First-principles data

Calculations on a ZnPd6Si(100) slab [I4/mmm, No. 139] (4.0 Å thick film) with PBEsol (remark: doubtful) yield a density of states within about 0.2 eV of the Fermi energy of 0.581 states/eV per atom.

With PBEsol, we obtain for a CuPt2SrSi2(10-10) slab [P-3m1, No. 164] (7.2 Å thick film) a density of states within about 0.2 eV of the Fermi energy of 0.510 states/eV per atom.

Calculations on the (0001) surface of Fe2Ni7 [P-31m] (6.0 Å film) with HSE06 (remark: doubtful: the cells may be in different spin or electronic states, so their differences needn't come from the stated change) yield a density of states within about 0.2 eV of the Fermi energy of 0.327 states/eV per atom and a spin polarization ratio near the Fermi energy of -19.82 %.

Calculations on a (001)-oriented film of Al2AuZr (about 13 Å thick, orientation given in the ordered crystal's axes, with tin in place of the outermost aluminum) with HSE06 yield a density of states within about 0.2 eV of the Fermi energy of 0.366 states/eV per atom.

Calculations on an Al2AuBaGe(100) slab [I4mm, No. 107] (11.1 Å thick film) with SOGGA yield a density of states within about 0.2 eV of the Fermi energy of 0.418 states/eV per atom.

With LDA, we obtain for the (110) surface of AuAg8 [I4/mmm] (6.1 Å film) (remark: doubtful: the k-mesh, or the interpolation on it, may be too coarse) a density of states within about 0.2 eV of the Fermi energy of 0.334 states/eV per atom.

With HSEsol, we obtain for the (11-20) surface of Hf2CSe [P63/mmc] (8.5 Å film) a density of states within about 0.2 eV of the Fermi energy of 0.423 states/eV per atom.

With HISS, we obtain for the (10-10) surface of HfPtGe [P-62m] (11.6 Å film) a density of states within about 0.2 eV of the Fermi energy of 0.469 states/eV per atom.

Calculations on a CrV5(10-10) slab [P6_3/mmc, No. 194] (8.5 Å thick film) with LDA yield a density of states within about 0.2 eV of the Fermi energy of 1.174 states/eV per atom.

Calculations on the (100) surface of Rh5Pt2 [I4/mmm] (5.4 Å film) with r²SCAN (remark: doubtful: the cells may differ in a second way, such as a distortion that only some of them made, so their differences needn't come from the stated change) yield a density of states within about 0.2 eV of the Fermi energy of 1.847 states/eV per atom.

With r²SCAN, we obtain for the (10-10) surface of Mn2Ga2Sn [P-3m1] (7.5 Å film) a density of states within about 0.2 eV of the Fermi energy of 0.481 states/eV per atom, a spin polarization ratio near the Fermi energy of -12.45 % and a largest local spin magnetic moment μ_spin of 3.931 μB.

Calculations on a bct Sn(101) slab [I4/mmm, No. 139] (12.8 Å thick film) with WC yield a density of states within about 0.2 eV of the Fermi energy of 0.616 states/eV per atom.

Calculations on a (10-10) film of Ti2NiAl3 (about 9 Å thick (on the ordered crystal's own axes), with Si for the outermost Al) with WC yield a density of states within about 0.2 eV of the Fermi energy of 0.957 states/eV per atom, a spin polarization ratio near the Fermi energy of -8.21 % and a largest local spin magnetic moment μ_spin of 0.639 μB.

Calculations on a Cu6Ag(110) slab [Immm, No. 71] (6.3 Å thick film) with HSE06 yield a density of states within about 0.2 eV of the Fermi energy of 0.253 states/eV per atom.

Calculations on a (10-11) film of Ta6Al7 (about 13 Å thick, with Ge for the outermost Al) with PBEsol yield a density of states within about 0.2 eV of the Fermi energy of 0.640 states/eV per atom.

With HSE06, we obtain for Ni6GeTe2 [I4mm, No. 107] a density of states within about 0.2 eV of the Fermi energy of 0.414 states/eV per atom.

With HSE06, we obtain for the (101) surface of Hf5NbFe4 [P4/mmm] (6.1 Å film) (remark: doubtful) a density of states within about 0.2 eV of the Fermi energy of 0.582 states/eV per atom.

With PBEsol, we obtain for a sheet of HfCrS2Te2 [P2/m] (2 layers) a density of states within about 0.2 eV of the Fermi energy of 0.382 states/eV per atom, a spin polarization ratio near the Fermi energy of 54.99 % and a largest local spin magnetic moment μ_spin of 2.973 μB.

Calculations on the (10-11) surface of Ni2CuSn4 [R-3m] (10.7 Å film) with HISS yield a density of states within about 0.2 eV of the Fermi energy of 0.295 states/eV per atom.

Calculations on ZnCoY2 [Fm-3m, No. 225] with LDA yield a density of states within about 0.2 eV of the Fermi energy of 0.745 states/eV per atom and an average electron speed at the Fermi level of 4.211 10⁵ m/s.

Calculations on the (100) surface of Sr2Mn3As2O2 [I4/mmm] (7.8 Å film) with vdW-DF yield a density of states within about 0.2 eV of the Fermi energy of 0.586 states/eV per atom, a spin polarization ratio near the Fermi energy of -49.87 % and a largest local spin magnetic moment μ_spin of 4.339 μB.

With r²SCAN, we obtain for a (110)-oriented film of GaIrRuCr (thickness ≈ 10 Å) (remark: not the ground state) a density of states within about 0.2 eV of the Fermi energy of 0.423 states/eV per atom, a spin polarization ratio near the Fermi energy of 21.32 % and a largest local spin magnetic moment μ_spin of 2.915 μB.

Calculations on a Mo2Ge3(100) slab [C2/m, No. 12] (11.1 Å thick film) with r²SCAN yield a density of states within about 0.2 eV of the Fermi energy of 0.477 states/eV per atom.

Calculations on a (11-20)-oriented film of CuNiLa2O6 (thickness ≈ 11 Å) with r²SCAN yield a density of states within about 0.2 eV of the Fermi energy of 0.242 states/eV per atom.